r2SCAN with HSE06 band edges gives the YIr₂/diamond(001) interface (remark: this method failed its lab check) an E_c − E_F at the interface of 3.98 eV and an E_F − E_v at the interface of 1.32 eV.
r2SCAN with HSE06 band edges predicts that the Nb/AlGaN₂(0001̄) interface (remark: this method failed its lab check) has an E_c − E_F at the interface of 1.62 eV and an E_F − E_v at the interface of 2.56 eV.